Computed values

PBE predicts that LiMnS2 (R-3m) (-0.75% biaxial strain in the (10-10) plane) (remark: not the ground state) has a DOS within ~0.2 eV of EF of 0.452 states/eV per atom, an avg. Fermi velocity vF of 3.369 10⁵ m/s, a near-EF spin polarization of 79.53 %, a maximum spin magnetic moment on a single atom of 3.648 μ_B, a strain energy of 0.814 meV/atom and a mean in-plane normal stress in the tension-positive convention of -0.790 GPa.
PBEsol gives a sheet of MoTiSe4 (on the lattice of HfTiSe4) a DOS within ~0.2 eV of EF of 0.697 states/eV per atom, a near-EF spin polarization of -2.36 % and a maximum spin magnetic moment on a single atom of 0.413 μ_B.
LDA predicts that ScTaPb2Ge2 (C2) has a DOS within ~0.2 eV of EF of 0.460 states/eV per atom.
PBEsol predicts that Cd6RuPtC2 (P4/mmm) has a DOS within ~0.2 eV of EF of 0.667 states/eV per atom and a near-EF spin polarization of -37.10 %.